Simulation summary

Calculations on Te vacancy in MgCd7Te8 (F-43m) (site 16e at 0.62 0.62 0.62, in the growth that favours it most) with r²SCAN+rVV10 with HSE06 band edges (remark: further charges may be stable) yield a formation energy with Fermi level in mid gap of 1.76 eV.
Calculations on O vacancy in C2H4CdN8O2 (P-1) (site 2i at 0.15 0.42 0.7, in equilibrium with the phases into which the crystal would decompose) with r²SCAN+rVV10 with HSE06 band edges yield a formation energy with Fermi level in mid gap of 1.32 eV.
Calculations on F on Se's site in MgCd4Se5 (I-4) (site 8g at 0.1 0.8 0.76, in the growth that favours it most) with r²SCAN+rVV10 with HSE06 band edges yield a formation energy with Fermi level in mid gap of 1.54 eV.
With r²SCAN with HSE06 band edges, we obtain for interstitial Mg in beta-MgMoO4 (C2/m) (in the growth that favours it most) a formation energy with Fermi level in mid gap of 0.89 eV.
Calculations on P on S's site in NaErS2 (R-3m) (in the growth that favours it most) with r²SCAN with HSE06 band edges yield a formation energy with Fermi level in mid gap of 1.20 eV.
With r²SCAN with HSE06 band edges, we obtain for O_N in Sr₂NF (strontium nitride fluoride) (Fd-3m) (in the growth that favours it most) a formation energy with Fermi level in mid gap of -0.26 eV.
With r²SCAN with HSE06 band edges, we obtain for In on Ga's site in Cu2InGaO4 (P-3m1) (in the growth that favours it most) (remark: Its formation energy is below zero at every Fermi level, so either the crystal takes up this defect in bulk, or a competing phase that would limit it isn't listed) a formation energy with Fermi level in mid gap of -0.30 eV.
Calculations on F on Te's site in CsAg5Te3 (P42/mnm) (site 4f at 0.4 0.4 0, in the growth that favours it most) with r²SCAN+rVV10 with HSE06 band edges (remark: further charges may be stable) yield a formation energy with Fermi level in mid gap of 1.66 eV.